Computed values

Crystal  Space group  Functional  Result  experiment
B$_{2}$GeO$_{6}$Pb  R-3  r2SCAN, of the electrons alone, at long wavelengths  refraction index 1.940; birefringence 0.068  -
CuIKr  P4/nmm  r2SCAN, of the electrons alone  refraction index 1.866; birefringence 0.264  -
Zn ZIF with H at position 2 and Br at 4 and 5  -  Ours   (PBE-D3)  optical refractive index 1.501; ε$_{static}$ 2.56; maximum inscribed sphere diameter 8.25 Å  -
LaLuAl2O6  R3  r2SCAN, of the electrons alone, at long wavelengths  refraction index 2.024; birefringence 0.034  -
HfO$_{4}$Sn  Cmmm  r2SCAN, of the electrons alone  refraction index 2.044; birefringence 0.131  -
I$_{6}$Mg$_{2}$Pb  P-3m1  r2SCAN, of the electrons alone  refraction index 2.139; birefringence 0.183  -
barium lutetium tantalate  Fm-3m  r2SCAN, of the electrons alone, at long wavelengths  refraction index 2.085; birefringence 0.000  -
ZIF built from Zn nodes and linkers having H in position 2 and F in positions 4 and 5  -  Ours   (PBE-D4)  optical refractive index 1.288; ε$_{static}$ 2.12; maximum inscribed sphere diameter 11.6 Å  -
TlPb2O2Cl3  C2/m  r2SCAN, of the electrons alone, at long wavelengths  refraction index 2.192; birefringence 0.177  -
Mg ZIF with F at position 2 and F at 4 and 5  -  PBE perturbation theory  optical refractive index 1.258  -
AcAlO$_{3}$  Pm-3m  r2SCAN, of the electrons alone, at long wavelengths  refraction index 2.034; birefringence 0.000  -
KHF2  Pa-3  r2SCAN, of the electrons alone  refraction index 1.323; birefringence 0.000  KHF2 (I4/mcm): refractive index 1.327 (at 589 nm, least principal value)
Cs$_{2}$O$_{2}$Zn  Ibam  r2SCAN, of the electrons alone, at long wavelengths  refraction index 1.881; birefringence 0.064  -
BaLa$_{2}$O$_{5}$Zn  I4/mcm  r2SCAN, of the electrons alone  refraction index 2.112; birefringence 0.027  -
ZIF built from Be nodes and linkers having Cl in position 2 and Br in positions 4 and 5  -  Ours   (PBE-D3)  optical refractive index 1.612; ε$_{static}$ 2.93; maximum inscribed sphere diameter 7.81 Å  -
GaO$_{3}$Sc  P6$_{3}$/mmc  r2SCAN, of the electrons alone, at long wavelengths  refraction index 2.030; birefringence 0.049  -
LAU-type SiGeO4 with 4 NH bridges  -  PBE perturbation theory  optical refractive index 1.488  -
Cl$_{6}$Li$_{2}$Pd  R-3  HSE06+D3, of the electrons alone, at long wavelengths  refraction index 1.983; birefringence 0.124  -